First-principles data

rVV10 predicts that tetragonal ZnPt₄Co (space group P4/mmm) has an elastic constant C13 of 162.7 GPa, an elastic constant C33 of 258.6 GPa, an elastic constant C44 of 81.79 GPa, a largest atomic spin magnetic moment of 2.018 μB, an orbital moment m_orb of the most strongly magnetic element of 0.047 μB and a Poisson's ratio νH in the Hill approximation of 0.335. rVV10 predicts that hexagonal VNb₃Te₈ (space group P6̄m2) has an elastic constant C13 of 18.63 GPa, an elastic constant C33 of 51.30 GPa, an elastic constant C44 of 13.83 GPa, a largest atomic spin magnetic moment of 1.104 μB and a Poisson's ratio νH in the Hill approximation of 0.264. rev-vdW-DF2 gives tetragonal AgTi (space group P4/mmm) an elastic constant C13 of 96.86 GPa, an elastic constant C33 of 179.4 GPa, an elastic constant C44 of 69.33 GPa, a Poisson's ratio νH in the Hill approximation of 0.359, a longitudinal acoustic velocity (polycrystalline average) of 4.664 km/s and an aggregate shear-wave velocity VS of 2.187 km/s. GFN1-xTB (tight binding) predicts that tetragonal PbGeSi₄N₈ (space group I4̄) has an elastic constant C13 of 118.8 GPa, an elastic constant C33 of 238.6 GPa, an elastic constant C44 of 92.83 GPa, a Poisson's ratio νH in the Hill approximation of 0.291, a longitudinal acoustic velocity (polycrystalline average) of 7.181 km/s and an aggregate shear-wave velocity VS of 3.897 km/s.